We ran LAK on Pd₂GeIn (C222) (remark: doubtful: it includes the strain energy of another functional's geometry) and found that its ΔHf is -0.1 eV atom⁻¹.
We ran DFT (PBEsol) on Mg2SnTiO6 (P4/mmm) and found that its ΔHf is -2.1 eV atom⁻¹.
We ran DFT (PBEsol) on NbCrN₂ (Fd3̄m) and found that its ΔHf is -0.8 eV atom⁻¹.
We ran DFT (r2SCAN) on Al₄PAs₃ (Cm) and found that its ΔHf is -0.7 eV atom⁻¹.
When Ga₃InS₄ (P3m1) is calculated with PET-MAD-S 1.6+D3(BJ) (machine-learned potential), the ΔHf is -0.8 eV atom⁻¹.
We ran PET-MAD-S 1.6 (machine-learned potential) on Ge3S2Se2Te2 (C2/m) (remark: doubtful: it includes the strain energy of another functional's geometry) and found that its ΔHf is -0.1 eV atom⁻¹.
We ran DFT (PBE) on ZnPb₂Se₂Te (Immm) and found that its ΔHf is -0.4 eV atom⁻¹.
We ran PET-OMat-S (machine-learned potential) on InGaAl2N4 (P-4m2) and found that its ΔHf is -0.8 eV atom⁻¹.
We ran DFT (PBE) on SnFe₄Ti₂C (R3̄m) (remark: doubtful: it includes the strain energy of another functional's geometry) and found that its ΔHf is 0.3 eV atom⁻¹.
When Ni₂LaCaC₆ (Fm3̄m) is calculated with DFT (PBEsol), the ΔHf is 1.4 eV atom⁻¹.
When Cu₂CoMg (P4̄2m) is calculated with DFT (PBE), the ΔHf is 0.1 eV atom⁻¹.
We ran DFT (PBE) on NaLiCu2Te2 (P-3m1) and found that its ΔHf is -0.5 eV atom⁻¹.